First-principles data

Crystal  Space group  Case  Method  Remark  Result
AlN  P63mc  ordered alloy with Sc on 1 of 8 Al sites, wurtzite structure, neutral Al7ScN8 cell of symmetry P3m1, in tension along [0001], other stresses relaxed  HSE06 on r2SCAN geometries  not checked against measurements; earlier instabilities weren't tested  theoretical tensile strength (estimated at the strain of the r2SCAN stress peak) 36.2 GPa
Si36F8O68 model of FSG (SiOF) containing 7 atom % F  -  reaction Si-F + NH3 → Si-NH2 + HF of one molecule with one Si-F bond, site-averaged over 3 representative bonds  PBE0-D3(BJ) on r2SCAN+rVV10 geometries  the same calculation in r2SCAN+rVV10 missed its lab check on reaction energies; the glass is a bond-switching model  reaction energy E_rxn (w.r.t. the isolated molecule and bare glass, by-product outgassed, negative if downhill) 0.68 eV
decomposition of the MoCl adsorbate to Mo and Cl adatoms on silicon-terminated Mo3Si(110)  -  -  rev-vdW-DF2  this method missed its lab check  forward activation barrier from the adsorbed reactant 0.98 eV
LaMg2Pd  Cmcm  r2SCAN-relaxed structure, a < c < b  LAK + Boltzmann transport with a constant mean free path  the same calculation in r2SCAN missed its lab check; the mean Hall coefficient's sign depends on the scattering that is assumed; so anisotropic that a polycrystal's value can lie far from the mean  ordinary low-field Hall coefficient RH for B ∥ a at 295 K (negative for electrons) 6.57 ×10⁻¹⁰ m³/C; normal Hall coefficient at 295 K (low field along b, negative for n-type conduction) -1.37 ×10⁻¹⁰ m³/C; weak-field ordinary Hall constant at 295 K for a c-axis field (positive if hole-like) -3.13 ×10⁻¹⁰ m³/C; directional mean of the ordinary Hall coefficient for ωcτ ≪ 1 at 295 K (RH < 0 for electrons) 0.690 ×10⁻¹⁰ m³/C